compound & symmetry & case & method & average nearest-neighbor outward relaxation at the defect site [Å] & largest displacement magnitude among host-lattice atoms [Å] \\
\hline
Mg$_3$Zn$_2$Sn & P4/mmm, tetragonal & neutral zinc on the tin site, 54-atom cell & r²SCAN & -0.080 & 0.101 \\